r2SCAN meta-GGA run on GaN (P6_3mc), wurtzite structure, in tension along [10-11], other stresses relaxed finished: shortest interatomic distance d(Ga–N) at the highest stress for pairs that were neighbours before straining = 1.92 Å, length of the longest original Ga–N bond at the stress maximum = 2.23 Å